First-principles data

Compound; Symmetry; System; Method; Average DOS within approximately ±0.2 eV of the Fermi level [states/eV per atom]
MgZrCo2; Fm-3m; (110) surface, 8.6 Å film; r2SCAN meta-GGA; 0.684
Rh4Ni(101) slab; I4/m; t_film = 9.4 Å; HSEsol; 0.914